rev-vdW-DF2 gives H at a subsurface interstitial site of Mo(100) (the most weakly bound atom of an adsorbed layer of 15.1 H atoms/nm² (12 per cell), with the others left on the surface, most stable site up to 2.15 Å deep) a h_H above the clean-surface top atomic plane of -0.71 Å, a nearest-neighbor H–Mo distance of 1.83 Å, a r(H–H) to the nearest neighbouring H atom of 1.90 Å, a distance from H to its nearest H neighbor in the adlayer of 1.90 Å and a net charge on hydrogen (Bader partitioning) of -0.47 e.
HISS gives a vacant Si site holding 4 added H near the interface between amorphous SiO₂ and the amorphous InGaZnO₄ beneath it (1.8 Å into the amorphous SiO2 from interface 1) (remark: one site in one model; shallow levels aren't counted; includes a wider rearrangement of the stack) a stable charge state at the a-InGaZnO₄ VBM of 2 e and a q(EF = E_CBM), a-InGaZnO₄ of 0.00 e.
rev-vdW-DF2 on r2SCAN+rVV10 geometries gives the reaction Si-Si + CH3OH → Si-OCH3 + H-Si of one molecule with one Si-Si bond in amorphous hydrogenated silicon carbide (a-SiC:H) containing 42 at.% hydrogen (Si₄₀C₄₄H₆₀ model) (at one 2.4 Å bond picked for a low transition state and for a low product, with the attacked Si bonded to 3 C and 1 Si, and the leaving Si to 3 C and 1 Si at angles of 96°, 101° and 118° to the bond) (remark: the same calculation in r2SCAN+rVV10 missed its lab check on reaction energies; the glass is a bond-switching model) a ΔE_rxn (vs. free molecule + empty glass, negative = favourable) of -0.12 eV.
ωB97X-D3(BJ) gives gaseous Cr(CO)5(N2) (name: pentacarbonyl(dinitrogen)chromium) a ZPE of 1.400 eV.
r2SCAN ΔSCF on r2SCAN+rVV10 geometries predicts that a surface Co atom (bonded to 7 Si, and to In of the adsorbate; 0.6 Å below the adsorbate-free surface's top heavy atom) beside intact adsorbed InMe3 on uncovered (111) face of CoSi₂ with a terminal silicon–cobalt–silicon trilayer (coverage 0.91 per nm²) (remark: its lab check passed, but had no case like this; at best metastable, as a reacted form is lower) has a cobalt 2p3/2 core-electron binding energy shift (ΔCEBE) from the same level in the substrate of -0.24 eV, an initial-state contribution to the Co 2p3/2 core-level shift relative to the substrate peak of -0.11 eV and a final-state (screening) contribution to the Co 2p3/2 binding energy shift from the substrate line of -0.13 eV.
r2SCAN+rVV10 predicts that a shorted metal-ferroelectric-metal structure of Pca2_1 Hf₀.₅Zr₀.₅O₂(001) with Mo(110) as top and bottom electrodes (8 cation planes thick, ordered alloy, bcc Mo strained to fit the film, abrupt single-domain model, polarization counted from cubic fluorite, with 1/2 H added for each outermost cation at its top interface, at the bottom electrode) (remark: this method missed its lab check; includes any change in the interface's bonding) has a ΔφBn on switching P from pointing toward the electrode to pointing away from it of 0.13 eV and an effective electrode screening length (λ_eff) of 0.011 Å.
LDA on r2SCAN+rVV10 geometries gives a tetragonal P4mm PbTiO₃(001) ferroelectric capacitor with Cu(001) electrodes under short-circuit boundary conditions (17 cation planes thick, ending in TiO2, fcc Cu strained to fit the film, abrupt single-domain model) (remark: the same calculation in HSE06 missed its lab check; the electrode is strained by up to 8.7%; carriers spilled into the film in r2SCAN+rVV10, so barriers and fields reflect a pinned band edge, not the interface) an electron barrier height for polarization directed away from the interface of 0.41 eV, an electron barrier height for polarization directed toward the interface of -0.46 eV, a p-type Schottky barrier with polarisation pointing away from the interface of 1.15 eV and a φBp at the interface where P points from the film into the electrode of 2.02 eV.
DD-r2SCAN gives C on O's site in bixbyite In2O3 in Ia-3 (net spin 1 μB at charge +5 and 0 μB at charge +4, in a metastable form at charge +4) (remark: it has rearranged away from the named sites; one charge is never the lowest (negative U); the same atoms are lower as another defect; an unsure charge correction; the host also self-traps holes; from an extrapolated curve; such barriers missed their lab check, and real ones can be far lower) a Marcus barrier height for hole trapping at the defect with charge +4 of 0.59 eV.
r2SCAN with semicore states gives an O atom (bonded to 3 Ga at 1.85 to 1.98 Å) in amorphous ternary oxide containing indium and gallium in a mole ratio of 1 to 5 (defect-free, quenched sample 5) (remark: such values missed their lab check; a learned potential made the glass) an electric quadrupole coupling constant C_Q of the O-17 nucleus of 5.60 MHz.
r2SCAN+rVV10//rev-vdW-DF2 gives the reaction Al(hfac)(CH3)* → Al(hfac)* + CH3* on Al/Cu-terminated θ-CuAl2(101) (hfac: hexafluoroacetylacetonate) (remark: the same calculation in rev-vdW-DF2 missed its lab check) a forward barrier Ea,fwd, referenced to the adsorbed reactant of 0.78 eV.
DFT-r2SCAN predicts that an O atom (neighbours Zn at 1.88 Å (which has 3 O), In at 2.18 Å (5 O), In at 2.29 Å (6 O), In at 2.36 Å (6 O); 2.85 Å from the defect) at an O vacancy (charge +2; the missing O was bonded to 2 In and 1 Zn; nearest metals In at 2.4 Å, Zn at 2.5 Å, In at 2.6 Å, In at 3.3 Å and In at 3.6 Å) in amorphous In-Ga-Zn-O (In:Ga:Zn = 10:1:1) (remark: not checked against measurements; a learned potential made the glass; the structure isn't a minimum in HSE06; includes a lasting rearrangement of the glass; without the cell's charged background, about 0.2 eV higher per unit of positive charge; with the core hole its sign may differ) has an initial-state O 1s core-level binding energy shift relative to the O average in the defect-free film of 0.41 eV and a change in the atom's initial-state O 1s binding energy on introducing the defect of 0.66 eV.
HISS + transition-state theory with r2SCAN prefactors predicts that interstitial H in amorphous In-Ga-Zn oxide (In:Ga:Zn = 4:1:1) (174-atom sample no. 2) (remark: a learned potential made the glass; the activation energy is too high, to judge by measurements) has a defect diffusivity at 100 °C in charge state +1, as log10(D in cm²/s) of -20.0, a defect diffusivity at 200 °C in charge state +1, as log10(D in cm²/s) of -16.1, a defect diffusivity at 300 °C in charge state +1, as log10(D in cm²/s) of -13.6 and a defect diffusivity at 400 °C in charge state +1, as log10(D in cm²/s) of -11.8.
r2SCAN+rVV10 predicts that the band of the Hf-O stretch of OH bonded to Hf (mixed with the bend of OH bonded to Hf; the lower in wavenumber of 2 such; 2 modes per cell) at the reacting site before the step Hf-O-H* + HfCl4 → Hf-O-HfCl3* + HCl (earlier: HfCl4 binds at O-H and loses Cl as HCl, then H2O replaces the grafted group's Cl with OH, releasing HCl (three times)) on α-cristobalite SiO2(101) with 4.9 single silanols per nm² (1.6 nm² cell) has an average bond length for the stretching mode of 2.016 Å, a longitudinal interatomic force constant (Cartesian IFC) of the bond of 15.1 eV/Å² and a weight of the assigned motion in the band of 61 %.
DFT-HSE06 gives an Ir_Hf center in monoclinic HfO₂ (charge -2, spin 1/2, about C1 symmetry, nucleus: Ir with 4 O at 1.93 to 2.08 Å and 1 Hf at 2.85 Å, part of the defect and with the most spin) (remark: transition-metal guests' couplings missed their lab check; this charge is never the stable one; much of the isotropic part may be the PAW potential's error; the PAW potential made test molecules' isotropic parts too large; the orbital term is left out, and may be large; the isotropic part lacks core polarization; in a test radical the isotropic part was over 25% off the all-electron value) a Fermi contact hyperfine coupling of ¹⁹³Ir of -38.8 MHz.
DFT-PBEsol gives a single W adatom on Ru(0001) with Sb in a quarter of its top layer (remark: the adatom is metastable, as it's lower once it enters or rearranges the surface; the added element's arrangement is assumed) a d_min(adatom–Ru) at the lowest-energy adsorption site of 2.32 Å, a perpendicular height over the clean surface's highest atom, in the most favorable site of 1.30 Å, a Bader charge q in the most favorable site of 0.45 e and an absolute value of the Hirshfeld-projected spin moment on the adatom, most stable site of 0.00 μB.
transition-state theory on RPBE with r2SCAN+rVV10's prefactor gives a Zr monomer at a close-packed step on W(110) (remark: the same calculation in r2SCAN+rVV10 missed its lab check on barriers) a step-edge diffusion hop rate per path along the lower side of the step at 25 °C of 720 s⁻¹, a step-edge diffusion hop rate per path along the lower side of the step at 100 °C of 59000 s⁻¹, a step-edge diffusion hop rate per path along the lower side of the step at 250 °C of 9e+06 s⁻¹ and a step-edge diffusion hop rate per path along the lower side of the step at 400 °C of 1.5e+08 s⁻¹.
r2SCAN+rVV10 gives (Be, Sn) co-doped layered hexagonal AlN with 12.5% Be and 12.5% Sn on the cation sites, layers held flat (stress-free, one quasi-random Al36Be6Sn6N48 cell) a volume per cation site of 20.27 Å^3 and an axial ratio c/a of 1.324.
PBEsol on HSE06 geometries predicts that an Y_Zr-V_O pair in ordered Hf₀.₅Zr₀.₅O₂ in Pc (polar orthorhombic phase, Hf and Zr in alternate (001) planes, charge 0, spin 1/2, on the O site with 1 Hf and 2 Zr at a mean 2.11 Å, about C1 symmetry, nucleus: O with 2 Hf at 2.08 to 2.16 Å, 1 Zr at 2.13 Å and 1 Y at 3.00 Å, 4.78 Å from the atom with the most spin) has an a_iso(¹⁷O) of -6.58 MHz, a ¹⁷O dipolar hyperfine coupling T (A∥ = a_iso + 2T) of -3.16 MHz, a ¹⁷O quadrupole coupling constant of 1.09 MHz and a spin density integrated over the atom's Voronoi cell of 0.042 electrons.
PBEsol on HSE06 geometries gives a C_O-Zn_Al pair in α-Al₂O₃ (charge -1, spin 1, about C1 symmetry, nucleus: Al with 5 O at 1.87 to 2.01 Å and 1 C at 1.91 Å, 1.91 Å from the atom with the most spin) a ²⁷Al nuclear quadrupole coupling constant (NQCC) of -13.3 MHz and a spin density integrated over the atom's Voronoi cell of 0.013 electrons.
HSE06 on r2SCAN geometries predicts that an O atom (bonded to 2 In and 2 Zn; 2.92 Å from the defect) at an O vacancy holding two H (charge +2; as one H on metal and a hydroxyl; the missing O was bonded to 3 In and 1 Zn; nearest metals In at 2.2 Å, In at 2.4 Å, Zn at 2.5 Å, In at 3.1 Å and In at 3.2 Å) in amorphous In-Ga-Zn-O (In:Ga:Zn = 1:3:6) (remark: such values missed their lab check; a learned potential made the glass) has an electric quadrupole coupling constant C_Q of the O-17 nucleus of -2.79 MHz.
LAK + Landauer transport gives Si solute at the Σ9 (114)[11̄0] STGB in fcc Cu (substituting for Cu, 0.92 solute atoms per nm²) (remark: the same calculation in r2SCAN missed its lab check on pure metals' clean boundaries; a lower structure may exist; may not be converged) an impurity-induced excess boundary resistance (resistance × area) of 0.045 fΩ m², a RA product of 0.167 fΩ m², a mean electron reflectivity of 15.9 % and an area-normalized Landauer conductance of 0.9500 ×10¹⁵ S/m².
RPBE on rescaled r2SCAN geometries predicts that a free-standing 0.48 nm thick (10-10) film of Re in P6₃/mmc (4 atomic layers, both faces Re-terminated and cut 0.80 Å above the next layer) (remark: this method missed its lab check on elements' work functions) has a Φ of 4.50 eV.
DFT-r2SCAN gives an O atom (bonded to 2 In and 2 Zn; 3.18 Å from the defect) at an O vacancy holding one H (charge -1; as H on metal; the missing O was bonded to 1 In and 2 Zn; nearest metals Zn at 1.7 Å, In at 1.9 Å, Zn at 2.0 Å, Zn at 3.1 Å and Zn at 3.4 Å) in amorphous ternary oxide containing indium and zinc in a mole ratio of 1 to 1 (remark: not checked against measurements; a learned potential made the glass; it may ionize in a larger cell; metals trap two of the electrons, and in HSE06 such forms are almost never as stable as charge +1; without the cell's charged background, about 0.2 eV higher per unit of positive charge; with the core hole its sign may differ) an initial-state O 1s core-level binding energy shift relative to the O average in the defect-free film of -0.10 eV and a change in the atom's initial-state O 1s binding energy on introducing the defect of -0.02 eV.
binary-encounter-Bethe (BEB) theory on G0W0 levels//ωB97X-D3(BJ) gives gaseous As(SH) (name: (sulfanyl)arsenic) (remark: not checked against measurements) an electron energy E_max at peak ionization cross section of 55 eV.